Computed values

MnNiP4 [No. 10]
functional: HSE06
ΔE_f: -0.26 eV atom⁻¹

RhZnCu4 [No. 216]
functional: LAK
ΔE_f: 0.01 eV atom⁻¹

ZnAs2 [No. 98]
functional: r2SCAN+rVV10
ΔE_f: -0.13 eV atom⁻¹
expt.: ZnAs2 (P21/c): formation enthalpy = -7.6 kcal/mol (298 K)

PbB2HfO6 [R-3]
functional: r2SCAN+rVV10
ΔE_f: -2.84 eV atom⁻¹